Computed values

When S at the N position complexed with P at the N position (S_N–P_N) in wurtzite gallium(III) nitride [P63mc] (charge +1, atom: Ga with 2 N at 1.89 Å, 1 P at 2.18 Å and 1 S at 2.25 Å, 2.2 Å from the defect) is calculated with r2SCAN, the ground-state Bader charge of Ga is 1.35 e and the Ga Bader charge variation ΔQ with respect to the perfect lattice is -0.26 e.
When a surface Ga atom (bonded to 5 O, and to O of the adsorbate; 1.8 Å below the adsorbate-free surface's top heavy atom) beside the adsorbed product of the step O-GaMe2* + N2O → O-GaMe(OMe)* + N2 (earlier: GaMe3 binds at O-H and loses Me as CH4) on hydroxylated β-Ga2O3(010), with 5.8 terminal OH and 5.8 bridging OH per nm² (coverage 0.73 per nm²) is calculated with r²SCAN on r²SCAN+rVV10 geometries (remark: the product may have lower forms), the ground-state Bader charge of Ga is 2.00 e and the Ga Bader charge (core-hole state, incl. hole charge) is 2.41 e.
We ran r2SCAN on Se at the As position complexed with N at the As position (Se_As–N_As) in cubic gallium(III) arsenide (charge state +1) and found that its q_Bader(Ga) for one atom 4.4 Å from the defect center is 0.71 e, its q_Bader(Ga) for one atom 5.1 Å from the defect center is 0.67 e and its ⟨q_Bader⟩ over 4 As atoms at 5.2 Å from the defect centre is -0.67 e.
We ran r2SCAN on W at the Ga position (W_Ga) in zinc-blende gallium(III) phosphide [F-43m] (charge -1, atom: Ga with 4 P at 2.36 to 2.37 Å, 3.9 Å from the defect) and found that its ground-state Bader charge of Ga is 0.77 e and its Ga Bader charge variation ΔQ with respect to the perfect lattice is -0.03 e.